Computed values

## Ag<sub>3</sub>Pt<sub>2</sub> [#139]
EAM (force field) results
remark: without LO-TO splitting
highest Γ-point phonon frequency: 183 cm^-1